Computed values

* C15H11NO3 (P-1): r2SCAN+rVV10 number of electrons in occupied 2p states per C atom 2.7, C 2p-band center vs. VBM (occupied states) -4.87 eV, number of electrons in occupied 1s states per H atom 0.7, H 1s-band center vs. VBM (occupied states) -5.83 eV, number of electrons in occupied 2p states per O atom 4.6, O 2p-band center vs. VBM (occupied states) -3.96 eV